| compound | system | theory | remark | result |
|---|---|---|---|---|
| BuSH adsorbed on Si(100)-(2×1), with one OH and one H on each dimer, and every OH on the same side of the row | molecularly adsorbed at 0.85 per nm² | r2SCAN+rVV10 | not checked against measurements | electronic adsorption energy ΔE_ads, exothermic negative -0.66 eV |
| SiMe3Cl adsorbed on bare bixbyite Y2O3(111) | molecularly adsorbed at 0.52 per nm² | HSE06-D3//r2SCAN+rVV10 | not checked against measurements; at best metastable, as a reacted form is lower in r2SCAN+rVV10 | electronic adsorption energy ΔE_ads, exothermic negative -1.22 eV |
| atomic F adsorbed on GaN(0001), with NH2 on three in four of the top Ga atoms and NH3 on the rest | coverage 0.95 per nm² | rev-vdW-DF2//r2SCAN+rVV10 | not checked against measurements; the slab has an unscreened polarization field; at best metastable, as a reacted form is lower in r2SCAN+rVV10 | electronic adsorption energy ΔE_ads, exothermic negative -2.33 eV; adsorption energy with respect to 1/2 F2(g) -1.15 eV |
| CH3NH2 adsorbed on Ru(10-11) | - | r2SCAN+rVV10//rev-vdW-DF2 | the same calculation in rev-vdW-DF2 missed its lab check | adsorbate binding energy (negative = attractive) -1.56 eV; formation energy (gas-phase references: CH4, NH3, H2) -0.42 eV |
| MeCHO adsorbed on Si0.5Ge0.5(100)-(2×1), with one H on each dimer atom | coverage 0.82 per nm², intact | ωB97M-V//r2SCAN+rVV10 | not checked against measurements; one random arrangement of the alloy; at best metastable, as a reacted form is lower in r2SCAN+rVV10 | electronic adsorption energy ΔE_ads, exothermic negative -0.38 eV |
| CH2 adsorbed on the hydroxylated α-Al2O3 (0001) surface (15.3 bridging OH nm⁻²) | molecularly adsorbed at 0.73 per nm² | HSE06-D3//r2SCAN+rVV10 | not checked against measurements; at best metastable, as a reacted form is lower in r2SCAN+rVV10 | electronic adsorption energy ΔE_ads, exothermic negative -1.52 eV |
| H2 on the mixed aluminum/scandium-terminated Al3Sc (111) surface | - | rev-vdW-DF2 | this method missed its lab check | adsorbate binding energy (negative = attractive) -0.28 eV |
| SiMe3(OEt) adsorbed on TiN(111), with a full layer of NH in the places of the next N | molecularly adsorbed at 1.08 per nm² | rev-vdW-DF2 | not checked against measurements; an idealized termination | electronic adsorption energy ΔE_ads, exothermic negative -0.53 eV |